{"formula": "Ni3GaGe2Si3", "sg": "Imm2, No. 44", "xc": "revTPSS", "net magnetization [μB per atom]": 0.00}
{"formula": "Hg3O2F2", "sg": "P42/mbc, No. 135", "xc": "DFT-r2SCAN", "average volume per atom [Å³/atom]": 18.2}
{"formula": "LaTaO4 (001)", "sg": "Pbca, No. 61", "xc": "DFT-r2SCAN", "ionization potential (IP) [eV]": 5.38}
{"formula": "TlPa3O8", "sg": "R-3m, No. 166", "xc": "r²SCAN+rVV10", "net magnetization [μB per atom]": 0.00}
{"formula": "YPd (150)", "sg": "Cmcm, No. 63", "xc": "DFT-r2SCAN", "work function [eV]": 3.14}
{"formula": "Bi2ZnO6", "sg": "P42/mnm, No. 136", "xc": "DFT-r2SCAN", "shear modulus G [GPa]": 60, "modulus of elasticity in tension [GPa]": 159}
{"formula": "Y16PdGa15O48", "sg": "P-1, No. 2", "xc": "r²SCANh", "remark": "the magnetic order is undecided", "largest atomic magnetic moment [μ_B]": 0.58, "saturation magnetisation μ_0M_s [T]": 0.01}
{"formula": "CuGaSe2 (001)", "sg": "P2/m, No. 10", "xc": "r²SCAN+rVV10", "surface energy σ [J/m^2]": 0.15}
{"formula": "TiAg6Al2 (001)", "sg": "I4/mmm, No. 139", "xc": "the study of adsorption in HSE06+D4 (starting from r²SCAN's structures)", "O adsorption energy (HSE06+D4) [eV]": 1.08}
{"formula": "Ba3CrO5", "sg": "I4/mcm", "xc": "DFT-r2SCAN", "net magnetization [μB per atom]": 0.00}
{"formula": "Ca3TeSeS", "sg": "P63mc, No. 186", "xc": "r²SCAN+rVV10", "net magnetization [μB per atom]": 0.00}
{"formula": "Zr4BN3", "sg": "Pm-3m", "case": "(100) surface", "xc": "DFT-r2SCAN", "surface energy σ [J/m^2]": 1.56}